DFT results

Task: estimate the PBEsol result for hexagonal PtNi<sub>3</sub>SiGe (space group #187).
Answer: mean atomic volume 12.3 A^3/atom